{"compound": "wurtzite AlN with O on 6.25% of the anion sites and compensating vacancies on 2.08% of the cation sites", "system": "(0001) film at 0% biaxial strain, Al47N45O3 cell", "method": "r2SCAN+rVV10", "remark": "not checked against measurements", "ε⊥^S (static, E ⊥ c)": 7.55, "ε∥(0) for E ∥ c at fixed strain": 9.19}
{"compound": "NH3 adsorbed on the clean TiN(100) surface", "system": "coverage 0.86 per nm², intact", "method": "rev-vdW-DF2", "remark": "the same calculation in r2SCAN+rVV10 missed its lab check", "binding energy to the surface (negative if bound) [eV]": -0.86}
{"compound": "Si at the symmetric (10-12)[1-210] tilt GB in Ru (hcp)", "system": "1.46 solute atoms per nm²", "method": "RPBE", "remark": "the same calculation in r2SCAN missed its lab check", "segregation energy at the most favorable segregation site, referenced to the lowest-energy bulk Ru site (negative means segregation is favorable) [eV]": -1.00}
{"compound": "diffusion of the Si self-interstitial along the coincidence interface of C54 TiSi2(001) with two sheets of graphene", "system": "matched at 1:4 surface cells, rotated by 0.1°, graphene strained by -2.8% and -3.4%, with a the shortest axis and c the longest", "method": "RPBE+D4", "remark": "the same calculation in r2SCAN missed its lab check; an idealized interface; its dispersion energy is unsure", "segregation energy of the defect from the TiSi2 lattice interior (negative = trapped at the boundary) [eV]": -1.92}
{"compound": "asymmetric 44.4° grain boundary (1 -11 5)/(-1 -1 1) (Σ21) in fluorite PtAl2", "method": "DFT (r2SCAN)", "r_max of the interstitial voids (to the nearest nucleus) [Å]": 2.55}
{"compound": "SiO2(101) (α-cristobalite, single SiOH: 4.9 nm⁻²)", "system": "N atom (in a molecule with no bond to the surface; bonded to H and 2 C; accepting an H bond from O) of intact adsorbed HNMe2, coverage 0.61 per nm²", "method": "r2SCAN ΔSCF on r2SCAN+rVV10 geometries", "remark": "its lab check passed, but had no case like this", "N 1s XPS peak position on a binding-energy scale zeroed at the adsorbate-free surface's vacuum level and calibrated with one measured line [eV]": 405.21}
{"compound": "bare Si0.5Ge0.5(100)-p(2×2) with asymmetric dimers", "system": "one impact of a neutral 25 eV Ar atom, incident along the normal, on a line that passes 0.68 Å from Ge 4.4 Å below the top and 1.25 Å from Si 5.8 Å below the top, slab at 0 K", "method": "r2SCAN molecular dynamics", "remark": "one trajectory, not a mean", "minimum projectile–Ge separation during the impact [Å]": 1.61, "minimum projectile–Si separation during the impact [Å]": 2.06, "highest single-atom silicon recoil energy in the target [eV]": 1.45, "highest single-atom germanium recoil energy in the target [eV]": 10.62}
{"compound": "low-density amorphous InGaZnO4 (5.53 g/cm³)", "system": "In atom (bonded to 5 O; 3.30 Å from the defect) at an O vacancy (charge +2; the missing O was bonded to 2 In and 1 Ga; nearest metals In at 2.2 Å, Ga at 2.3 Å, In at 2.4 Å, In at 3.3 Å and Ga at 3.6 Å)", "method": "HSE06 on r2SCAN geometries", "remark": "such values missed their lab check, which had only other elements; a learned potential made the glass", "quadrupole coupling constant C_Q of ¹¹⁵In [MHz]": 185}
{"compound": "SiC", "space_group": "P63mc, #186", "system": "4H polytype, in tension along [10-10], other stresses relaxed", "method": "DFT (r2SCAN)", "energy relative to the unstrained structure at 15% tensile strain [meV/atom]": 291.3, "energy relative to the unstrained structure at 17.5% tensile strain [meV/atom]": 374.8, "energy relative to the unstrained structure at 18.8% tensile strain [meV/atom]": 416.7, "energy relative to the unstrained structure at 20% tensile strain [meV/atom]": 457.3}
{"compound": "3C-SiC (F-43m) with Bi on 0.926% of the Si sites (4.5×10²⁰ cm⁻³)", "system": "periodic array of neutral dopants, at the undoped r2SCAN lattice, no spin-orbit coupling", "method": "TASK on r2SCAN geometries", "remark": "not checked against measurements", "rigid-band Fermi level above the CBM of the pristine host at the same electron density [eV]": 0.324, "DOS at the Fermi level in the rigid-band approximation (undoped host, same electron density) [per eV per cm³]": 2.2e+21}
{"compound": "hydroxylated α-Al2O3(0001) (5.1 terminal OH/nm², 5.1 bridging OH/nm²)", "system": "band of the O-H stretch of OH bonded to Al (7 modes per cell), 1.4 nm² cell", "method": "DFT (PBEsol)", "remark": "such values missed their lab check in r2SCAN+rVV10", "intensity-weighted mean harmonic frequency [cm-1]": 3782}
{"compound": "amorphous multicomponent oxide with In, Ga and Zn cations in a mole ratio of 2:2:1", "system": "Ga atom (bonded to 4 O at 1.82 to 1.87 Å), defect-free, quenched sample 7", "method": "DFT (r2SCAN)", "remark": "such values missed their lab check; a learned potential made the glass; the sign means little, as η is near 1", "C_Q (e²qQ/h) of ⁷¹Ga [MHz]": 9.6, "asymmetry ηQ of the quadrupole coupling tensor": 0.95}
{"compound": "gaseous ZrCpI3", "method": "PBE0-D3(BJ)", "dipole moment μ [D]": 4.08, "energy of the highest occupied molecular orbital [eV]": -7.26, "calculated ΔE_HOMO-LUMO [eV]": 4.70, "E_ZPVE [kJ/mol]": 228.5, "standard molar entropy at 298 K [J/(mol K)]": 485, "harmonic frequency of the mode with the highest IR intensity [cm-1]": 839}
{"compound": "hydroxylated bixbyite In2O3(111), with 3.4 bridging OH per nm², after adsorbing 0.6 HCl per nm²", "system": "1.78 nm² cell", "method": "r2SCAN+rVV10", "remark": "a rebuilt layer, which a real surface needn't reach; from a provisional projection", "average In-O back-bond ICOHP before surface modification (bonds that stay intact, surface In that receives 1 added Cl) [eV]": -3.42, "mean ICOHP per intact In–O back bond in the modified surface, surface In carrying 1 added Cl [eV]": -3.52}
{"compound": "Al", "space_group": "Fm-3m, #225", "system": "Al-site Mg at the energy barrier top for 1/6[11-2] shear on (111)", "method": "DFT (r2SCAN)", "shortest interatomic distance from Mg at the site adjacent to the fault plane (closest site) [Å]": 2.815, "dNN(Mg) far from the fault [Å]": 2.853, "V_rel (far from the fault) [Å^3]": 5.2}
{"compound": "the gas-phase dissociation Et2S2⁻ → CH3CH2SSCH2⁻ + CH3", "system": "parent molecule: diethyl disulfide", "method": "ωB97M-V//ωB97X-D3(BJ)", "remark": "not checked against measurements", "D(0 K) [eV]": 2.24}
{"compound": "(0001)-oriented β-Si3N4 with 6.0 NH2 and 6.0 NH surface species per nm²", "system": "band of the Si-N stretch of NH2 bonded to Si (mixed with the motion of the slab's own bonds; one mode per cell) at the reacting site after the step N-H* + SiMe3(NMe2) → N-SiMe2(NMe2)* + CH4, 1.5 nm² cell", "method": "DFT (PBEsol)", "remark": "not checked against measurements; the product may have lower forms; rough, from few k-points", "IR intensity per cell summed over both in-plane directions [km/mol]": 210}
{"compound": "clean Ir(111)", "system": "surface Ir atom (bonded to H and 9 Ir; 0.1 Å above the adsorbate-free surface's top heavy atom) beside adsorbed atomic H, coverage 0.98 per nm²", "method": "PBEsol ΔSCF on r2SCAN+rVV10 geometries", "binding energy of the Ir 4f7/2 photoemission line (zero at the Fermi level, calibrated using one measured line) [eV]": 60.52, "Ir 4f7/2 CLS relative to the substrate component [eV]": -0.29}
{"compound": "one bromine atom incorporated on the aluminum sublattice of CoAl at 4.1 Å below the Al/Co-terminated (110) face", "method": "r2SCAN+rVV10 on rescaled rev-vdW-DF2 geometries", "remark": "the same calculation in rev-vdW-DF2 missed its lab check on pure metals; the slab may have a lower magnetic state", "energy to replace one aluminum atom with bromine, referred to gaseous HBr less half a molecule of H2 and to solid aluminum [eV]": 6.35}
{"compound": "H-occupied O vacancy in amorphous In-Ga oxide with In:Ga = 1:5", "system": "charge -1, with H bonded to Ga at 1.67 Å, In at 2.08 Å, and 2.50 Å from the nearest O", "method": "DFT (r2SCAN)", "remark": "a learned potential made the glass; this method's wavenumbers just missed their lab check", "frequency of the highest harmonic H mode [cm-1]": 1547, "QTAIM charge of H [e]": -0.48}
{"compound": "the reaction CH3C(O)2CHC(CH2)O* → CH3C(O)2CC(CH2)O* + H* on Rh(211)", "method": "rev-vdW-DF2", "C–H distance in the transition state, breaking bond [Å]": 1.57, "magnitude of the imaginary vibrational wavenumber at the saddle point, slab kept rigid [cm-1]": 802, "net atomic Bader charges summed over the adsorbate in the transition state [e]": -1.34, "ZPE difference between transition state and initial state [eV]": -0.17}
{"compound": "Ti(cyclo[CCHCHCHCH])Cp adsorbed on Si-terminated TiSi(210) (axes b < c < a)", "method": "r2SCAN+rVV10//rev-vdW-DF2", "remark": "the same calculation in rev-vdW-DF2 missed its lab check", "E_form (ref. Ti(s), CH4(g), H2(g)) [eV]": 10.20}
{"compound": "TiF4", "space_group": "Pnma, #62", "method": "RPBE//rev-vdW-DF2", "remark": "not checked against measurements; has imaginary modes", "formation energy per atom [eV atom⁻¹]": -3.3, "observed": "formation enthalpy = -1649 kJ/mol (298 K, fluorine bomb calorimetry)"}
{"compound": "amorphous HfO2 with 6.7 OH/nm²", "system": "CF3COOH adsorbed, 1.19 nm² cell", "method": "r2SCAN+rVV10", "remark": "one patch of a glass that a learned potential made", "adsorption-induced change in cell dipole moment, positive with the positive end outward [e Å]": -0.04, "zero-point energy correction to the adsorption energy [eV]": 0.00, "harmonic adsorption entropy at 250 °C and 1 bar [J/(mol K)]": -193}
{"compound": "bixbyite Y2O3", "system": "Cl_{i}", "method": "r2SCAN with HSE06 band edges", "remark": "a lower state may be missing; the guest may have taken a host atom's site; a further charge may be stable", "q_max (stable charge states) [e]": 1, "q_min (lowest stable charge state) [e]": -1}
{"compound": "free-standing (101) slab of tetragonal (P42/nmc) Hf0.5Zr0.5O2 with 5 cation layers", "system": "indexed on a 3.6 × 3.6 × 5.2 Å cell, Hf and Zr in alternate planes, with 4 × (O replaced by NH) on each face per 45 Å² cell", "method": "r2SCAN+rVV10", "remark": "the same calculation in HSE06 missed its lab check; sensitive to the arrangement of H; the k-mesh can miss a band edge", "depth of the bulk valence band maximum below the higher of the two surface vacuum levels [eV]": 6.02, "ionisation potential from the bulk valence band maximum at the lower-vacuum-level face [eV]": 5.96}
{"compound": "isolated neutral Na–P atom pair", "system": "lowest electronic state found, spin-unrestricted", "method": "scalar-relativistic r2SCAN", "excess of α over β electrons at an interatomic distance of 0.1 Å": 2, "excess of α over β electrons at an interatomic distance of 0.125 Å": 2, "excess of α over β electrons at an interatomic distance of 0.15 Å": 2, "excess of α over β electrons at an interatomic distance of 0.2 Å": 0.00, "excess of α over β electrons at an interatomic distance of 0.25 Å": 0.00, "excess of α over β electrons at an interatomic distance of 0.3 Å": 0.00}
{"compound": "polar orthorhombic (Pca21) ZrO2 with Al on 6.25% of the cation sites and compensating vacancies on 1.56% of the O sites", "system": "(001) film at -2% biaxial strain, one quasi-random Zr30Al2O63 cell, lowest unconstrained path found for polarization reversal in 32 formula units", "method": "r2SCAN+rVV10", "saddle-point volume per cation site [Å^3]": 32.85, "calculated band gap Eg (at the transition state) [eV]": 4.1}
{"compound": "RbAgF3", "space_group": "I4/mcm, #140", "system": "r2SCAN structure", "method": "PBEsol + Boltzmann transport with a constant mean free path", "remark": "not checked against measurements", "transverse orbital magnetoresistance ratio averaged over three axes for field times mean free path of 100 T nm [%]": 1.3, "transverse orbital magnetoresistance ratio averaged over three axes for field times mean free path of 1000 T nm [%]": 39, "orbital contribution to the longitudinal magnetoresistance at Bλ = 100 T nm, averaged over x, y and z [%]": 0.68, "orbital contribution to the longitudinal magnetoresistance at Bλ = 1000 T nm, averaged over x, y and z [%]": 14}
{"compound": "hydrolysis of the Si–Cl bond of SiH3-Cl in water", "system": "3 further explicit waters, in pure water, associative path", "method": "ωB97M-V/C-PCM//B3LYP-D4", "remark": "this method missed its lab check; the change with temperature is unreliable", "per-bond log10 TST rate (rate in s⁻¹) in water alone at T = 80 °C": 8.4, "per-bond log10 TST rate (rate in s⁻¹) in water alone at T = 160 °C": 8.1}
{"compound": "MoCl5 + SiH(OSiH3)3 → MoHCl4 + SiCl(OSiH3)3 transition state (gas phase)", "system": "doublet path; second reactant: a molecular model of a hydride; surface modeled: silica", "method": "ωB97X-D3(BJ)", "r(Si–Cl) for the bond being formed [Å]": 2.51, "BO_Mayer(Si–Cl) of the forming bond": 0.46}
{"compound": "oxygen vacancy in amorphous In–Ga–Zn–O (In:Ga:Zn = 2:3:1)", "system": "174-atom sample no. 1", "method": "HSE06 + transition-state theory with r2SCAN prefactors", "remark": "a learned potential made the glass; not checked against measurements", "log10 diffusion coefficient (cm²/s) of the defect with charge +2 at T = 100 °C": -23.7, "log10 diffusion coefficient (cm²/s) of the defect with charge +2 at T = 200 °C": -18.9, "log10 diffusion coefficient (cm²/s) of the defect with charge +2 at T = 300 °C": -15.7, "log10 diffusion coefficient (cm²/s) of the defect with charge +2 at T = 400 °C": -13.6}